First-principles data

Crystal  Symmetry  Method  net magnetization [μB per atom]
LaTi2InC  P4/mmm, no. 123  DFT-LDA  0.1